Computed values

According to rev-vdW-DF2, ZrVS2Se2 (space group P-3m1) has a max. atomic spin moment ms of 1.093 μ_B.